Calculated properties

TASK gives interstitial H near the interface of amorphous HfO2 on amorphous Al2O3 (1.9 Å into the amorphous Al2O3 from interface 1, bonded to 1 O at charge +1, bonded to 2 Al at charge -1) (remark: one site in one model; one charge is only metastable; the H stays a proton, with its electrons on the stack's own atoms; the same calculation in HSE06 missed its lab check) an ε(+1/0) − E<sub>VBM</sub>, a-HfO<sub>2</sub> of 5.78 eV.